Crystal & Symmetry & System & Method & Remark & Result \\
\hline
the aqueous oxidation of the Si-Si bond of Si(SiH3)2F-SiH3 (a cluster model of silicon) by ClO⁻ & - & 3 further explicit waters, etchant at 1 mol/L, an alternative to the lowest path found, multistep oxidation & ωB97M-V/C-PCM//B3LYP-D4 & this method missed its lab check; rough, as a constrained structure stands in for a saddle; only the oxidant's O transfer was searched, and its Cl transfer may be much faster & maximum Gibbs energy rise from the reactants or any minimum to a later transition state at 25 °C 46.3 kJ mol⁻¹ \\
a-InGaZnO (In:Ga:Zn = 4:1:1) & - & In atom (bonded to 6 O; 2.87 Å from the defect) at interstitial H (charge +1; as a hydroxyl; nearest metals In at 2.7 Å, Zn at 2.7 Å, Zn at 2.8 Å, In at 2.8 Å and In at 2.9 Å) & LAK on r2SCAN geometries & such values missed their lab check, which had only other elements; a learned potential made the glass & ¹¹⁵In quadrupolar coupling constant C_Q 262 MHz \\
the first transition state in the aqueous cleavage of the Si-Si bond of SiF-Si at a corner of a ten-atom cage cut from silicon and capped with H, as on a (111) face (a cluster model of silicon) by OH⁻ with N(CH3)4⁺ & - & 3 further explicit waters, etchant at 1 mol/L, its parts already together, associative path; at this point: Si-O forms & B3LYP-D4/C-PCM & - & Si-Si bond distance (bond to the leaving group) 2.372 Å; magnitude of the unstable-mode frequency 69 1/cm; silicon–oxygen separation along the forming bond 3.014 Å; ∠(forming bond, bond to LG) 173 ° \\
SnO model cluster Sn(OH)-OSnOH at the first transition state of its tin–oxygen bond cleavage by H3PO4 in aqueous medium & - & 3 further explicit waters, etchant at 1 mol/L, a path on which the metal first binds the new group; at this point: Sn-O forms & ωB97M-V/SMD//B3LYP-D4 & - & Wiberg bond order between the central Sn and the leaving O 0.48; IAO atomic charge at the Sn centre 1.13 e; IAO charge on the leaving O -0.86 e; Wiberg index of the developing Sn···O bond 0.10 \\
a-InGaZnO (In:Ga:Zn = 2:1:3) & - & O atom (bonded to 1 In and 2 Zn; 2.77 Å from the defect) at an O vacancy (charge 0; the missing O was bonded to 3 In and 1 Zn; nearest metals In at 1.7 Å, Zn at 1.9 Å, In at 2.5 Å, In at 2.6 Å and In at 3.2 Å) & HSE06 on r2SCAN geometries & such values missed their lab check; a learned potential made the glass; includes a lasting rearrangement of the glass & oxygen-17 quadrupolar coupling C_Q 4.98 MHz \\
rhodium aluminide (RhAl) & Pm-3m, cubic & vacancy-mediated Ge diffusion, occupying the Rh lattice site, associated with a missing Rh atom & PBEsol on r2SCAN geometries & not checked against measurements; an upper bound; activation energies built on it missed their lab check & barrier to long-range 3D migration 3.37 eV; highest transition-state energy among the impurity hops, referenced to the ground-state impurity–vacancy complex 1.00 eV \\
reaction Rh(acac)(cod)* + H* → Rh(cod)* + Hacac* on Rh(100) & - & Hacac: acetylacetone (enol), acac: acetylacetonate, cod: 1,5-cyclooctadiene & r2SCAN+rVV10//rev-vdW-DF2 & the same calculation in rev-vdW-DF2 missed its lab check; the saddle is only one stage's, and another may be higher; DFT didn't follow the whole path & activation barrier with respect to the separately adsorbed reactants 1.02 eV \\
(001) silicon with HfO2 over an interlayer of SiO2 & - & interstitial O (charge 0; 1.4 Å into the amorphous SiO2 from the Si/SiO2 interface at the channel's upper face; nearest its centre are O at 0.0 Å, Si at 1.6 Å and Si at 1.6 Å) in a stack & PBEsol on HSE06 geometries & atoms' shifts narrowly missed their lab check; one small model of the interface; atoms move off their sites & defect-induced initial-state Si 2p binding-energy shift for one atom 4.2 Å from the defect center (highest value among 3 site types at that distance) 0.37 eV \\
bilayer of BiTeBr (Br-Bi-Te from the bottom) on BiTeBr (Te-Bi-Br from the bottom) in AbC CbA stacking & - & site order: bottom to top, uppercase = anion & DFT (LDA) & not checked against measurements & energy referenced to the AbC AcB stacking order 66.86 meV per unit cell; interlayer spacing d (between the facing atomic planes) 3.586 Å \\
C & Fd-3m & B on C's site next to interstitial C, charge 0, spin 1/2, about Cs symmetry, nucleus: C with 4 C at 1.35 to 1.54 Å, 1.35 Å from the atom with the most spin & hybrid DFT (HSE06) & - & smallest-magnitude principal component of the carbon-13 HFC tensor -20.7 MHz; principal ¹³C hyperfine coupling constant of intermediate magnitude -25.1 MHz; largest-magnitude principal value of the ¹³C hyperfine tensor -28.8 MHz; core contribution to A_iso(¹³C) 3.51 MHz \\
PSG with a 1:8 P:Si atomic ratio (modeled as Si32P4O74) & - & reaction P-O + CH3OH → P-OCH3 + H-O of one molecule with one P-O bond, for one 1.59 Å P–O bond chosen for a low-energy transition state, attacked P bonded to 4 O, leaving O bonded to 1 P and 1 Si with a bond angle of 136° & PBE0-D3(BJ) on r2SCAN+rVV10 geometries & the same calculation in r2SCAN+rVV10 missed its lab check on reaction energies; the glass is a bond-switching model & energy change on reaction, starting from the free gas and the gas-free glass (negative when favoured) -0.78 eV \\
α-cristobalite SiO2(101) surface with 4.9 single silanol groups per nm² & - & band of the Si-O stretch of OH bonded to Si (mixed with the bend of OH bonded to Si; motion of the slab's own bonds; one mode per cell) at the reacting site before the step Hf-O-H* + Zr(NMe2)4 → Hf-O-Zr(NMe2)3* + HNMe2 (earlier: HfCl4 binds at O-H and loses Cl as HCl, then H2O replaces the grafted group's Cl with OH, releasing HCl (three times)), 1.6 nm² per periodic cell & DFT-PBEsol & - & mean bond length ⟨r⟩ of the stretching bonds 1.621 Å \\
a-HfO2 on a-InGaZnO4 & - & O atom (bonded to 1 H at 0.97 Å and 2 Hf at 2.23 to 2.25 Å; bonded to the added H; at the interface) at interstitial H (charge +1; 0.4 Å into the amorphous HfO2 from the interface) in a stack & r2SCAN ΔSCF on HSE06 geometries & atoms' shifts narrowly missed their lab check; one small model of the interface; includes a wider rearrangement of the stack & core-level O 1s binding-energy shift (relative to the mean line inside the atom's own layer without the defect) 1.64 eV \\
monoclinic hafnium dioxide & - & Nb-for-Hf substitution next to interstitial H, in the q = 0 charge state & DFT (r2SCAN) & - & 2-atom average of the O net atomic charge (Bader) at 3.0 Å from the defect center -1.29 e; Bader atomic charge at a single Hf site (distance to defect centre: 3.2 Å) 2.65 e; Bader atomic charge at a single Hf site (distance to defect centre: 3.4 Å) 2.65 e; Bader atomic charge at a single O site (distance to defect centre: 3.5 Å) -1.35 e; Bader atomic charge at a single Hf site (distance to defect centre: 3.6 Å) 2.65 e; 2-atom average of the Hf net atomic charge (Bader) at 3.7 Å from the defect center 2.65 e \\
OH-terminated β-Ga2O3(010) with 5.8 terminal and 5.8 bridging hydroxyls per nm² & - & surface Ga atom (bonded to 5 O, and to O of the adsorbate; 1.8 Å below the adsorbate-free surface's top heavy atom) beside the adsorbed product of the step O-GaEt2* + H2O → O-GaEt(OH)* + C2H6 (earlier: GaEt3 binds at O-H and loses Et as C2H6), surface coverage 0.73 nm⁻² & HSE06 ΔSCF on r2SCAN+rVV10 geometries & its lab check passed, but had no case like this; its calibration, in a metal, may not carry over; the product may have lower forms & Ga 2p3/2 core-level binding energy (CLBE, from the surface's pre-adsorption vacuum level, aligned to one measured peak) 1122.46 eV \\
reaction Al(C2H5)(Cp)* → Al(C2H5)* + (Cp)* on Al-terminated D023-ZrAl3(110) & - & - & harmonic transition-state theory on r2SCAN+rVV10//rev-vdW-DF2 & the same calculation in rev-vdW-DF2 missed its lab check on barriers; no saddle, as the path falls straight to the products & log10(k1/s⁻¹), forward step, T = 200 °C 13.0; log10(k1/s⁻¹), forward step, T = 300 °C 13.1; log10(k1/s⁻¹), forward step, T = 400 °C 13.1; log10 kb (s⁻¹ per site, unit coverages) at 300 °C 9.5 \\
otherwise H-covered 4H-SiC(0001) & - & reaction H(g) + Cl* → HCl(g) (abstraction by a radical) at a surface Si atom, Si-H at a neighbouring site, 0.98 nm² periodic surface cell & transition-state theory on HSE06-D3(BJ)//r2SCAN+rVV10 & r2SCAN+rVV10 missed its lab check on barriers & log10 of the rate in s⁻¹ per unoccupied site for gas-phase reactant at 1 Torr crossing the barrier at 1100 °C 3.4; log10 of the rate in s⁻¹ per unoccupied site for gas-phase reactant at 1 Torr crossing the barrier at 1350 °C 3.7; log10 of the rate in s⁻¹ per unoccupied site for gas-phase reactant at 1 Torr crossing the barrier at 1600 °C 4.0 \\
WSi2 & I4/mmm & N trapped at a vacancy of W, N next to 4 Si & DFT (r2SCAN) & - & smallest ħω of the three localized N modes in a rigid host lattice 56 meV; ħω_2 of N in the frozen host (ω1 ≤ ω2 ≤ ω3) 60 meV; ħω_max of the three N modes (fixed host) 86 meV \\
clean β-Si3N4(0001) slab & - & surface N atom (bonded to 2 Si, and to Al of the adsorbate; 0.2 Å below the adsorbate-free surface's top heavy atom) beside intact adsorbed AlEt3, surface coverage 0.67 nm⁻² & r2SCAN+rVV10 & the surface is metastable, as it has a lower form; at best metastable, as a reacted form is lower & shortest N–Si bond length 1.66 Å; maximum bond distance r_max(N–Si) 1.75 Å; d(N–Al_ads) 1.86 Å \\
platinum dialuminide (PtAl2) & Fm-3m, cubic & interstitial Cl, Cl on the Pt site with the host atom pushed off it, p(HCl) = p(H2) = 1 bar, assuming no compound formation & RPBE on rescaled r2SCAN geometries & not checked against measurements; the lowest interstitial has a host atom off its site, which may take a high barrier to reach; in the undisturbed crystal it would dissolve less, bind to vacancies much more strongly and perhaps move faster & base-10 logarithm of the solid solubility of chlorine at 100 °C in atoms per matrix atom -27.5; base-10 logarithm of the solid solubility of chlorine at 400 °C in atoms per matrix atom -16.9; base-10 logarithm of the solid solubility of chlorine at 800 °C in atoms per matrix atom -12.0 \\
O_i point defect near the interface of a-HfO2 on a-SiO2 & - & within the a-HfO2 film, 2.1 Å away from interface no. 2, (1 Hf, 1 Si)-coordinated at net charge 0, (2 Hf, 1 Si)-coordinated at net charge -2 & DFT (r2SCAN) & one site in one model; the defect moves or rebonds away from this site; its depth differs with its charge; the same calculation in HSE06 missed its lab check & (0/-2) charge transition level above the a-HfO2 VBM 1.05 eV \\
gaseous AlMe3(py) & - & name: trimethyl(pyridine)aluminium & G0W0@ωB97X-D3(BJ)//ωB97X-D3(BJ) & - & electron binding energy of occupied level 1, numbered downward from the highest with degenerate levels taken together 9.0 eV \\
gas-phase ion-pair formation e⁻ + AsMe2(NEt2) → AsMe2⁻ + NEt2⁺ (rearranged) + e⁻ & - & - & PBE0-D3(BJ)//ωB97X-D3(BJ) & not checked against measurements & reaction threshold energy from thermochemistry at 0 K 6.84 eV \\
diffusion of the interstitial O along the metastable form of the Σ5 (310)[001] symmetric tilt grain boundary in θ-CuAl2 & - & - & RPBE & not checked against measurements; metastable, as the host can rebuild around the defect & migration activation energy Ea,m parallel to [001] 0.71 eV; migration activation energy Ea,m parallel to [1-30] 1.75 eV; minimum migration barrier over directions, relative to the bulk value -0.36 eV; migration barrier in the easiest direction minus the bulk's, plus the segregation energy -0.62 eV \\